Computed values

Compound & Symmetry & System & Theory & Remark & Result \\
\hline
intermediate in the aqueous cleavage of the Ti-N bond of TiF3-NHTi(OH)3 (a cluster model of the oxidised surface of a nitride of Ti) by F⁻ & - & 3 further explicit waters, etchant at 1 mol/L, a path on which the metal first binds the new group; at this point: with the bond whole and a new group other than water on the metal & B3LYP-D4/C-PCM & - & length of the Ti–N bond to the leaving group 2.126 Å; internuclear separation R(Ti–O) of the new bond 2.124 Å; angle θ between the newly formed bond and the bond to the leaving group (LG) 86 ° \\
α-cristobalite SiO$_{2}$(101) at a single-silanol coverage of 4.9 groups/nm² & - & etch step (*O)SiF3 + HCl(g) + H2O(g) → *OH + H2O(g) + SiClF3(g) (HCl breaking the last Si-O back bond, with H2O as the proton's relay; once the site has reacted with 2 HF), simulation box with 1.63 nm² in-plane area & r2SCAN+rVV10 & not checked against measurements & net energy change from isolated reactants to isolated products 0.51 eV; energy of the separated products relative to the separated reactants for the best site found 0.36 eV; energy of reaction from infinitely separated reactants to surface-bound products prior to desorption -0.40 eV; energy to remove the two co-adsorbed product molecules to the gas phase 0.91 eV \\
monoclinic HfO2 & P21/c & Ca on Hf's site next to N on O's site, charge +2, spin 1/2, on the O site with 3 Hf at a mean 2.08 Å, about C1 symmetry, nucleus: O with 1 N at 1.35 Å, 2 Hf at 2.17 to 2.55 Å and 1 Ca at 2.26 Å, 1.35 Å from the atom with the most spin & DFT-HSE06 & - & integrated p spin density inside the atomic PAW sphere 0.118 electrons \\
gaseous AsEt & - & name: ethylarsenic & binary-encounter-Bethe (BEB) theory on G0W0 levels//ωB97X-D3(BJ) & not checked against measurements & incident electron energy at maximum ionization cross section 62 eV \\
subsurface interstitial H under the Ru(10-10) surface & - & the most weakly bound atom of an adsorbed layer of 14.4 H atoms/nm² (10 per cell), with the others left on the surface, most stable site up to 2.15 Å deep & rev-vdW-DF2 & - & largest atomic displacement in the host lattice caused by all the cell's hydrogen atoms together 0.18 Å; H-induced host strain energy (supercell total for all H atoms) 0.42 eV \\
dissociation of adsorbed N$_{2}$O into adsorbed NO and N on C$_{6}$H$_{6}$-precovered Mo(110) (1.7 C$_{6}$H$_{6}$ per nm²) & - & slab area 1.75 × 10⁻¹⁴ cm² per cell & optB88-vdW//rev-vdW-DF2 & not checked against measurements; an adsorbed state may be short-lived; it may split as it lands & ΔE$_{rxn}$ (species adsorbed separately) -2.19 eV \\
interstitial hydrogen near the interface between amorphous HfO$_{2}$ and monolayer WSe$_{2}$ & - & 0.3 Å into the monolayer WSe2 from interface 2, bonded to 1 O at charge +1, bonded to 1 Se at charge -1, Fermi level at the VBM of monolayer WSe2, against H2 molecules & HSE06+D3(BJ) & one site in one model; not checked against measurements & formation energy, charge state 0 1.84 eV; formation energy, charge state -1 3.07 eV \\
Si$_{42}$C$_{10}$O$_{64}$ model of amorphous silicon oxycarbide containing 9 at.% carbon and no hydrogen & - & reaction Si-O + HBr → Si-Br + H-O of one molecule with one Si-O bond, one representative Si–O–Si bridge (angle 129°, bond to be broken 1.66 Å), attacked Si linked to 3 O and 1 C, leaving O to 2 Si, molecule alongside but not yet reacted & r2SCAN+rVV10 & the glass is a bond-switching model & leaving-group distance d(Si–O_lg) at the attacked Si 1.65 Å; Si–Br distance (attacked atom to the molecule's Br) 4.60 Å; distance of the transferred hydrogen atom from the molecule's bromine atom 1.43 Å; leaving O–transferred H separation 3.34 Å \\